Q: What does MACE-MPA-0 (machine-learned potential) give for a (110) slab of CrFeCoZn (F-43m) (8.2 Å thick film)?
A: The surface energy σ is 1.40 J/m2.

Q: What does DFT (PBE) give for a freestanding sheet of BiSb3Te6?
A: The a is 4.328 Å, the unit-cell edge length b is 7.503 Å and the z_max − z_min of the atomic positions is 7.472 Å.

Q: What does DFT (PBEsol) give for a (11-20) slab of CoCu (P-6m2) (7.4 Å thick film)?
A: The mean nearest-neighbour distance is 2.356 Å, the vertical distance between the film's topmost and bottommost nuclei is 6.127 Å and the smallest interatomic separation is 2.287 Å.

Task: estimate the DFT-LDA result for GST124 (GeSb2Te4) (R-3m).
Answer: atomic volume 28.7 Å³/atom

Q: What does SevenNet-0 (machine-learned potential) give for a gold atom occupying a cobalt lattice site (site 2 of 2) in Co4NiSi10 (P-1) (1/8 substitution)?
A: The energy of substitution is 1.88 eV.

Task: estimate the BLYP result for the (11-20) surface of Ti4C3N (R-3m) (4.5 Å film).
Answer: density of states within about 0.2 eV of the Fermi energy 0.505 states/eV per atom

Q: What does PET-OMAD-S (machine-learned potential) give for a (110) slab of cubic barium chloride (Fm-3m) (7.7 Å thick film)?
A: The surface energy σ is 0.28 J/m2.

Q: What does DFT (PBE) give for Ge3Si2C3 (P3m1)?
A: The atomic volume is 13.9 Å³/atom.